{"compound": "W2N3", "space_group": "Cm", "method": "DFT (r2SCAN)", "computed electronic band gap [eV]": 0.00}